Crystal & Space group & System & Method & Remark & Result \\
\hline
normal spinel Mg2TiO4 & Fd-3m & (100) surface, ending in half a plane of Mg2O4 over Ti, from the bulk band edges & DFT (r2SCAN) & - & conduction band minimum below the vacuum level 4.23 eV \\
YbPdAl & #62 & (100) face, terminated by Yb over Al & DFT (r2SCAN) & - & E$_{vac}$ − E$_{F}$ 2.73 eV \\
Cu$_{2}$InAlTe$_{4}$ & #121 & Mg atom occupying an In lattice site (MgIn), growth conditions giving the lowest defect formation energy & r2SCAN+rVV10 with HSE06 band edges & - & defect formation energy at the valence band maximum (q = 0) 0.57 eV; defect formation energy at the valence band maximum (q = -1) 0.62 eV \\
Mg4ZnO5 & C2/m & F on O's site, site 4i at 0.4 0 0.1 & r2SCAN with HSE06 band edges & further charges may be stable & transition level (+/-) above E$_{v}$ 5.24 eV; transition level (+/-) below E$_{c}$ 0.16 eV \\
Ca$_{5}$Ge$_{3}$O$_{11}$ & #2 & Ge interstitial (Ge$_\text{i}$), growth conditions giving the lowest defect formation energy & r2SCAN with HSE06 band edges & further charges may be stable & defect formation energy at the valence band maximum (q = +4) -5.98 eV; defect formation energy at the valence band maximum (q = +3) -3.95 eV; defect formation energy at the valence band maximum (q = +2) -2.56 eV; defect formation energy at the valence band maximum (q = +1) 1.12 eV; defect formation energy at the valence band maximum (q = 0) 3.72 eV \\
beta-platinum diiodide & - & (100) face, terminated by I over Pt, I and I, from the bulk band edges & hybrid DFT (HSE06) & - & ionization potential (IP) 6.06 eV \\
Y$_{2}$MnS$_{4}$ & #36 & (100) face, terminated by Y$_{2}$MnS$_{4}$ over Y$_{2}$MnS$_{4}$, from the bulk band edges & hybrid DFT (HSE06) & - & conduction band minimum below the vacuum level 4.04 eV \\
beta-SbO2 & C2/c & C on O's site, site 8f at 0.19 0.45 0.68 & DD-RSH-CAM & - & acceptor level (0/-) above E$_{v}$ 2.31 eV; acceptor level (0/-) below E$_{c}$ 1.93 eV; double acceptor level (-/2-) above E$_{v}$ 2.64 eV; double acceptor level (-/2-) below E$_{c}$ 1.60 eV \\
La2O3 & P-3m1 & Sb migration by the interstitial mechanism, hexagonal, charge +5 & DFT (r2SCAN) & - & migration energy barrier E$_{m}$ parallel to the (0 0 1) plane 2.06 eV; 3D migration energy E$_{m}$ (upper bound) 3.21 eV \\
Zn$_{2}$MnTe$_{3}$ & #9 & (010) face, terminated by ZnMnTe$_{2}$ over Zn$_{2}$Te$_{2}$, from the bulk band edges & hybrid DFT (HSE06) & - & conduction band minimum below the vacuum level 3.10 eV \\
Rb$_{2}$Cd(SeO$_{3}$)$_{2}$ & #166 & F atom occupying an O lattice site (FO) & hybrid DFT (HSE06) & - & donor level (+/0) above E$_{v}$ 2.61 eV; donor level (+/0) below E$_{c}$ 2.84 eV; acceptor level (0/-) above E$_{v}$ 3.53 eV; acceptor level (0/-) below E$_{c}$ 1.92 eV \\
zinc-blende gallium(III) arsenide & #216 & Si–Si defect pair (SiAs–SiGa) & hybrid DFT (HSE06) & - & μ$_{spin}$(q = 0) 0 μB \\